Computed values

Q: What does r2SCAN-D4//ωB97X-D3(BJ) give for the gas-phase ion-pair formation e⁻ + ZrCl2(NEtMe) → ZrCl2⁻ + NEtMe⁺ (rearranged) + e⁻ (remark: not checked against measurements)?
A: The 0 K thermochemical threshold energy is 7.99 eV.

Task: estimate the harmonic transition-state theory on RPBE//rev-vdW-DF2 result for the reaction cyclo[CCCH(O)CHCH]* + O* → cyclo[CCCCH(O)CH]* + OH* on Ru(10-15).
Answer: log10 of the site-normalized forward rate constant in s⁻¹ at unit coverages, 200 °C -2.8, log10 of the site-normalized forward rate constant in s⁻¹ at unit coverages, 300 °C 0.1, log10 of the site-normalized forward rate constant in s⁻¹ at unit coverages, 400 °C 2.1 and log10 of the backward rate constant in site⁻¹ s⁻¹ at 300 °C and unit coverages 3.2

Q: What does r2SCAN+rVV10 give for TiI4 adsorbed on amorphous HfO2 with 6.7 OH per nm² (coverage 0.84 per nm², intact) (remark: one small patch, and a learned potential made the glass)?
A: The shortest adsorbate–surface I–Hf distance is 3.31 Å, the shortest adsorbate–surface Ti–O distance is 2.03 Å, the min. d(H···I), H-bond with surface O-H as the donor is 2.65 Å and the largest Δr(I–Ti) upon adsorption is 0.284 Å.

Q: What does r2SCAN give for the vacancy-vacancy pair (v_O–v_Al) in theta-alumina [C2/m] (in its lowest form at each charge) (remark: not checked against measurements)?
A: The trap level Et − Ev (+1/0) is 0.14 eV, the rate of change with pressure of ET − EV for the (+1/0) level is -12 meV/GPa and the pressure coefficient of the (+1/0) transition level relative to the conduction band, as depth below the CBM is 57 meV/GPa.

Task: estimate the HSE06 (partly with r2SCAN force constants) + T-matrix and Boltzmann transport result for P-site N in zincblende aluminum phosphide (neutral, 1e20 defects/cm³) (remark: the same calculation in r2SCAN missed its lab check).
Answer: average inverse phonon lifetime due to defects at 1 THz 0.024 ns⁻¹, average inverse phonon lifetime due to defects at 1.5 THz 0.17 ns⁻¹, average inverse phonon lifetime due to defects at 2 THz 0.79 ns⁻¹, average inverse phonon lifetime due to defects at 3 THz 7.3 ns⁻¹, average inverse phonon lifetime due to defects at 4 THz 34 ns⁻¹ and average inverse phonon lifetime due to defects at 6 THz 130 ns⁻¹

Task: estimate the HSE06 result for Mn on Si's site in diamond cubic Si [Fd-3m] (net spin 3 μB at charge 0 and 4 μB at charge -1) (remark: may be a broken-symmetry spin state; such values missed their lab check).
Answer: relaxation energy in charge state 0, from the equilibrium geometry of charge state -1 0.10 eV, S (q = 0, from the q = -1 geometry) 5.3, effective phonon frequency ħΩ for charge state 0 in the 0/-1 configuration coordinate diagram 19 meV, relaxation energy in charge state -1, from the equilibrium geometry of charge state 0 0.10 eV, S (q = -1, from the q = 0 geometry) 5.4 and effective phonon frequency ħΩ for charge state -1 in the 0/-1 configuration coordinate diagram 19 meV

Task: estimate the rev-vdW-DF2 with HSE06 band edges result for interstitial Ta in beta-MoSi2 [P6222] (with the pure elements as reservoirs) (remark: an unsure finite-size correction; a lower state may be missing; the guest may have taken a host atom's site; not checked against measurements).
Answer: formation energy ΔEf with the Fermi level at the center of the bandgap 8.37 eV and stable charge state q at midgap EF -1 e

Task: estimate the transition-state theory on HSE06-D3(BJ)//r2SCAN+rVV10 result for MoOF4 adsorbed on a full inhibitor layer of bis(dimethylamino)dimethylsilane (bound by SiMe2(NMe2)2 + H* → SiC4H12N* + C2H7N; 2.1 per nm²) on amorphous SiO2 with 4.1 OH per nm² (1.45 nm² cell) (remark: not checked against measurements; one patch of a glass that a learned potential made; the slab has a lower form; with estimated vibrations).
Answer: activation energy for molecular desorption from the Arrhenius equation at 400 °C 0.96 eV, log10 of the molecular desorption rate constant in s⁻¹ at 250 °C 8.9, log10 of the molecular desorption rate constant in s⁻¹ at 400 °C 10.9 and log10 of the molecular desorption rate constant in s⁻¹ at 550 °C 12.2